Simulation summary

antipolar orthorhombic ZrO$_2$ was studied in r2SCAN meta-GGA, where its electronic contribution to the dielectric constant from r2SCAN equals 5.08. Measurements on ZrO2 (phase not stated) find an electronic permittivity of 4.8 (refractive index squared).

NaSrHfNbO$_6$ (No. 216) was studied in r2SCAN meta-GGA, where its electronic contribution to the dielectric constant from r2SCAN equals 4.49.

As$_2$Te$_2$S (No. 12) was studied in r2SCAN meta-GGA, where its electronic contribution to the dielectric constant from r2SCAN equals 20.12.

CuAu-ordered InAlAs$_2$ (No. 115) was studied in r2SCAN meta-GGA, where its electronic contribution to the dielectric constant from r2SCAN equals 9.79.

Within r2SCAN meta-GGA, SbSiTe3 (R-3, No. 148) is found to have an electronic contribution to the dielectric constant from r2SCAN of 15.54.

thortveitite-type Sc$_2$Ge$_2$O$_7$ was studied in r2SCAN meta-GGA, where its electronic contribution to the dielectric constant from r2SCAN equals 3.58.

Within r2SCAN meta-GGA, Cu$_2$CdO$_4$ (No. 88) is found to have an electronic contribution to the dielectric constant from r2SCAN of 9.68.

Al$_2$CS (No. 166) was studied in r2SCAN meta-GGA, where its electronic contribution to the dielectric constant from r2SCAN equals 5.13.